Calculated properties

Q: What does LDA give for a mercury atom occupying an aluminum lattice site (HgAl) in ScGaAlInO6 in R3, No. 146 (1 of 4 replaced)?
A: The lattice constant a is 5.169 Å, the lattice constant c is 13.76 Å, the mean distance from the doped site to its 6 nearest neighbours is 2.214 Å and the change in volume per atom is 3.437 %.

Q: What does r²SCAN give for a niobium atom occupying a tantalum lattice site (NbTa) in TiTaAl2 in Pmmm, No. 47 (1 of 8 replaced) (remark: doubtful: it includes the strain energy of another functional's geometry)?
A: The substitution energy is -0.17 eV.

Task: estimate the LDA result for ScAg2(001) in I4/mmm, No. 139 (slab thickness = 13.5 Å) (remark: doubtful: it includes the strain energy of another functional's geometry).
Answer: surface energy 1.82 J/m2

Task: estimate the GGA-PBE result for a neutral molybdenum antisite on the aluminum site (MoAl) (site 2 of 5) in ordered W0.5Mo0.5Al5 in P312, No. 149 (periodic cell with 36 atoms).
Answer: density of states within about 0.4 eV of the Fermi level 0.306 states/eV per atom

Task: estimate the r²SCAN result for a (0001) film of HfSn2 (about 13 Å thick, with In for the outermost Sn).
Answer: work function 3.87 eV

Q: What does GGA-PBE give for PtPdSi2(100) in Pmn2_1, No. 31 (slab thickness = 5.4 Å)?
A: The work function is 4.68 eV.

Q: What does GGA-PBE give for a selenium atom occupying a fluorine lattice site (SeF) (site 3 of 3) in InBF4 in Pnma, No. 62 (1 of 16 replaced)?
A: The mean distance from the doped site to its nearest neighbour is 2.173 Å and the change in volume per atom is 8.433 %.

Q: What does HSE give for a bismuth atom occupying a tin lattice site (BiSn) (site 2 of 2) in MgZnSn2O6 in R3, No. 146 (1 of 8 replaced) (remark: doubtful)?
A: The theoretical widest gap near the Fermi level is 1.341 eV.